Compound & Symmetry & Case & Method & Remark & Result \\
\hline
AlSbSr$_{2}$Te$_{5}$ & Cmc2$_{1}$ & calculated at 300 K & r2SCAN+rVV10 & - & cubic forces at classical thermal displacements percent of harmonic 21; four phonon percent of heat carrying phonons scattering 10; tunnelling percent of conductivity 18 \\
Ge8Se7S & P-1 & Se 3d core level, reference: 2H-NbSe2, in space group 194 & r2SCAN meta-GGA & - & binding energy from the valence band top 53.77 eV; binding energy shift 0.67 eV; initial state part of the shift 0.44 eV; screening part of the shift 0.23 eV \\
F$_{7}$SbSr & P$\bar{1}$ & - & r2SCAN meta-GGA & without LO-TO splitting & highest zone-center phonon frequency 693 cm-1 \\
C$_{4}$H$_{7}$ClN$_{2}$Na$_{2}$O$_{4}$S & Imma & - & HSE06 hybrid DFT & - & electronic permittivity 2.70; refractive index 1.64; birefringence 0.311; reflectance below the gap 0.059; electronic polarisability 20.2 Å³ per formula unit \\